r2SCAN+SOC predicts that Zr2ZnAl (I4/mmm) has a near-Fermi-level density of states (DOS, window half-width ≈ 0.2 eV) of 0.722 states/eV per atom and an average band velocity magnitude at E_F of 3.931 10⁵ m/s. PBEsol predicts that a Ga-for-Ni substitution (11-fold site) in Ni2Ge (P63/mmc, #194) (1 in every 24 substituted) has a substitutional energy of 1.42 eV. HSE06 predicts that the (10-10) surface of Sc3Rh4Zn (R-3m) (5.1 Å film) has a calculated bandgap energy of 0.00 eV. HSE06 gives the (101) facet of RbCaCl3 (P4/mbm, #127) (slab thickness = 4.4 Å) a calculated direct gap E_g,dir of 6.400 eV. PBEsol gives the (100) surface of ScZrS (P4/nmm) (5.4 Å film) a work function Φ of 3.43 eV. PBEsol gives the (100) facet of orthorhombic EuCoO3 (slab thickness = 10.6 Å) (remark: doubtful) a work function Φ of 5.09 eV. PBEsol gives N substituting for C (site 1 of 3) in ZrTi5C6 (P-3m1) (1 in 24) a substitutional energy of -2.45 eV. r2SCAN gives Si substituting for As in K2CaMgAs2 (P-4m2) (1 in 8) a total spin magnetic moment of the cell of 1 Bohr magnetons. r2SCAN+rVV10 gives the (001) facet of Ta2TiO6 (P42/mnm, #136) (slab thickness = 4.4 Å) a VBM depth below vacuum of 4.71 eV. HSE06 predicts that a Ge-for-O substitution (2-fold site) in wolframite-type ZnMoO4 (6.25% Ge-doped) has a calculated largest gap near E_F of 1.684 eV, a calculated gap between the highest occupied and lowest unoccupied levels of 1.684 eV and a total spin magnetic moment of the cell of 2 Bohr magnetons. When undoped ZnMoO4 (wolframite, P2/c) is measured, the band gap is 3.22 eV. r2SCAN predicts that the (110) facet of RbPS3 (Immm, #71) (slab thickness = 10.7 Å) has a calculated bandgap energy of 2.27 eV. r2SCAN predicts that the (10-10) facet of Ca2Pd6Ge3 (P-62m, #189) (slab thickness = 6.3 Å) has a γ_surf of 1.06 J/m².